Computed values

Task: estimate the r2SCAN+U (U by linear response) result for Co₂TeO₆ (P4₂/mnm, no. 136) (element: Co).
Answer: DFT+U electronic band gap (r2SCAN functional, own Hubbard U, V omitted) 2.31 eV